triclinic Cr-Al compound Cr$_4$Al$_{11}$ (P$\bar{1}$, triclinic), +3.6% uniaxial strain along [100] by MACE-MPA-0 (machine-learned potential) => cell volume per atom 15.0 Å3/atom
monoclinic AgGaSeSO$_8$ (Cm, monoclinic) by PBEsol => cell volume per atom 13.0 Å3/atom
trigonal Na$_2$BeGeSb$_2$ (P3m1, trigonal) by PBEsol => elastic stiffness coefficient c$_{33}$ 38.67 GPa, elastic stiffness coefficient c$_{44}$ 7.15 GPa, median optical excitation energy 2.669 eV, Poisson's ratio (Voigt–Reuss–Hill average) 0.277, longitudinal wave velocity of the polycrystalline aggregate 3.713 km/s, polycrystalline transverse sound velocity 2.062 km/s
orthorhombic tantalum tungsten selenide (TaW$_3$Se$_8$) (Imm2, orthorhombic), +1% uniaxial strain along [100] by r2SCAN+D3(BJ) => cell volume per atom 21.0 Å3/atom
monoclinic C$_7$H$_3$F$_2$Bi (P2$_1$/m, monoclinic) by MACE-MPA-0+D3(BJ) (machine-learned potential) => cell volume per atom 13.0 Å3/atom
tetragonal Ti-Au compound TiAu$_4$ (I4/m, tetragonal), +1% biaxial strain in the (001) plane by optPBE-vdW (remark: doubtful: the average over energy may be far from the value at the Fermi level itself, and can even change the other way) => DOS within ~0.2 eV of E$_F$ 0.738 states/eV per atom
monoclinic K$_2$N$_2$Cl (C2/m, monoclinic) by r2SCAN => a-axis length 7.489 Å, b-axis length 4.228 Å, lattice parameter c 8.015 Å, ρ$_{calc}$ 2.010 g/cm^3, average nearest-neighbor distance ⟨d$_{NN}$⟩ 2.186 Å, lattice angle β of the conventional cell 112.7 degrees
tetragonal mercury tantalum oxide (HgTa$_2$O$_6$) (P4$_2$/mnm, tetragonal), +3% biaxial strain in the (001) plane by HSE06 => cell volume per atom 13.2 Å3/atom
Mn4Pt2CuAu (C222) by PBEsol => formation enthalpy -0.18 eV atom⁻¹
cubic Ru-Pt-Rh-Al compound RuPtRhAl (F$\bar{4}$3m, cubic) by PBEsol => avg. Fermi velocity v$_F$ 2.089 10⁵ m/s
ZrIrCo4 (F-43m) by LDA => cell volume per atom 12.1 Å3/atom
C10H9BrClNO2 (P21), at 4 GPa by HSE06+D3 => electron effective mass m* 2.42 m_e
trigonal Hf$_4$MoSe$_8$Te$_2$ (P3m1, trigonal) by rev-vdW-DF2 => formation enthalpy -1.02 eV atom⁻¹
orthorhombic GeCl$_2$F$_2$ (Fdd2, orthorhombic) by DD-r2SCANH => calculated E$_{gap}$ 8.88 eV
orthorhombic magnesium lead zinc telluride (MgPbZn$_2$Te$_4$) (Amm2, orthorhombic), on the lattice of MgCdZn2Te4 by LAK (remark: doubtful) => electron effective mass m* 0.21 m_e
tetragonal Sc-Co-Sn compound Sc$_2$CoSn (P4/mmm, tetragonal) by HISS => calculated E$_{gap}$ 0.00 eV
RbCr5S8 (C2/m) by PBEsol+SOC => total magnetic moment per atom 1.07 Bohr magnetons per atom
6H-Ba$_4$Ta$_2$O$_9$ (P6$_3$/m, hexagonal), +2.4% uniaxial strain along [1-100] by B1WC => calculated direct gap E$_g$,dir 5.511 eV
monoclinic W-Au compound W$_2$Au (C2/m, monoclinic) by r2SCAN+rVV10 => DOS within ~0.2 eV of E$_F$ 0.668 states/eV per atom
orthorhombic tungsten titanium molybdenum sulfide (W$_2$TiMoS$_8$) (Pmm2, orthorhombic) by r2SCAN+rVV10 => DOS within ~0.4 eV of E$_F$ 0.254 states/eV per atom
tetragonal beryllium cadmium sulfide (BeCd$_3$S$_4$) (I$\bar{4}$2m, tetragonal) by PBEsol => electron effective mass m* 0.17 m_e
monoclinic Al2GaInBP5 (Cm) by HSE06 => electron effective mass m* 0.35 m_e
hexagonal Mo$_4$AlGeC$_2$ (P$\bar{6}$m2, hexagonal), -2.4% biaxial strain in the (10-10) plane by HSEsol => DOS within ~0.2 eV of E$_F$ 0.410 states/eV per atom, strain energy per atom 21.16 meV per atom, ⟨σ$_∥$⟩ (tension positive) -11.30 GPa
hexagonal La-Ir-Ni-Pb compound La$_3$IrNi$_2$Pb$_3$ (P$\bar{6}$2m, hexagonal), -2.25% biaxial strain in the (0001) plane by PET-MAD-S 1.6 (machine-learned potential) => cell volume per atom 23.3 Å3/atom
trigonal Au-Ag-Pd-In compound AuAgPd$_2$In$_2$ (P3m1, trigonal) by r2SCAN => cell volume per atom 17.5 Å3/atom
tetragonal Fe-Pt compound Fe$_7$Pt (I4/mmm, tetragonal) by PBEsol => formation enthalpy -0.02 eV atom⁻¹
C46H44N6Se2 (P-1) by r2SCAN+D3(BJ) => cell volume per atom 9.7 Å3/atom
monoclinic Cr-Mo compound Cr$_4$Mo$_3$ (C2/m, monoclinic), +2.25% biaxial strain in the (001) plane by PBEsol => reflectance R at λ = 589 nm 62.71 %, real part of the complex refractive index at 589 nm 3.700, real part of the complex refractive index at 193 nm 0.792
monoclinic Ag$_2$HgSnS$_2$Se$_2$ (Cm, monoclinic) by r2SCAN (remark: doubtful) => optical constant k at λ = 589 nm 0.821
tetragonal palladium thallium antimonide (Pd$_5$TlSb) (P4/mmm, tetragonal) by LDA => DOS within ~0.2 eV of E$_F$ 0.195 states/eV per atom
hexagonal Eu-Ga-Pb compound EuGaPb (P6$_3$/mmc, hexagonal) by PBEsol (remark: doubtful) => DOS within ~0.4 eV of E$_F$ 1.910 states/eV per atom
tetragonal calcium chromium oxide (CaCrO$_2$) (P4/mmm, tetragonal) by r2SCAN-L (remark: not the ground state) => DOS within ~0.2 eV of E$_F$ 0.521 states/eV per atom, avg. Fermi velocity v$_F$ 2.513 10⁵ m/s, spin polarization near the Fermi level 74.96 %, max. atomic spin moment m$_s$ 2.707 μB